DFT results

Within PET-OMat-S (machine-learned potential), SrSiVSbO8 in P3 is found to have a bulk modulus of 45 GPa.
Within PBEsol, Eu3HgSTe3 in #160 (+3% biaxial strain in the (11-20) plane) is found to have a net magnetic moment of 2.61 μB per atom.
Ti4CoHg in P4/mmm was studied in r²SCAN, where its formation energy equals -0.21 eV per atom.
Within PBEsol, intermetallic HfMnAuRh in #216 is found to have a volume of 16.3 Å³ per atom.
the copper manganese oxide CuMnO2 in #2 (-1% uniaxial strain along [100]) was studied in vdW-DF2, where its net magnetic moment equals 0.00 μB per atom.
Au2InGa2 in P63/mmc (+2% uniaxial strain along [0001]) was studied in optB86b-vdW, where its density of states within about 0.2 eV of the Fermi level equals 0.343 states/eV per atom, its energy relative to the unstrained cell equals 2.640 meV/atom and its uniaxial stress, positive in tension equals 2.127 GPa.
Within PBEsol+DMFT, intermetallic Fe4PdAl5 in #123 is found to have a largest lasting moment of a d shell in the paramagnet of 0.673 μB, a largest instantaneous moment of a d shell of 1.762 μB and a mass enhancement of the quasiparticles of 1.657.
intermetallic FeRuPt4Ni4 in #99 (+1.5% biaxial strain in the (110) plane, other dimensions held) was studied in HSEsol, where its density of states within about 0.2 eV of the Fermi level equals 0.423 states/eV per atom, its spin polarisation near the Fermi level equals -20.45 % and its largest spin moment on one atom equals 3.431 μB.
Within PBEsol, BaSrSn4 in P2/m is found to have a density of states within about 0.2 eV of the Fermi level of 0.111 states/eV per atom.
L12 Fe3Ga in Pm-3m was studied in SCAN, where its calculated band gap equals 0.00 eV.
Within HSE06, intermetallic MnRuPtGa in #160 is found to have a net magnetic moment of 0.00 μB per atom.
Within r²SCAN, stannite-type Cu2GeSe4Zn (+2.25% biaxial strain in the (110) plane) is found to have a strain normal to the (110) plane of -1.594 %.
In3GaNAs3 in R3m (at 4 GPa) was studied in AM05, where its calculated band gap equals 0.00 eV.
Within MS-PBEl, NiInSn in F-43m is found to have a calculated band gap of 0.00 eV.
the sodium lanthanum indium iodide NaLaIn2I6 in #146 (-4.5% uniaxial strain along [0001]) was studied in PBEsol, where its hole mass (harmonic mean over directions) equals 1.381 m_e, its energy relative to the unstrained cell equals 2.053 meV/atom and its uniaxial stress, positive in tension equals -0.307 GPa.
intermetallic Zr3Ti3Ga2 in #187 was studied in MACE-MPA-0 (machine-learned potential) (remark: without LO-TO splitting), where its highest zone-center phonon frequency equals 192 cm⁻¹.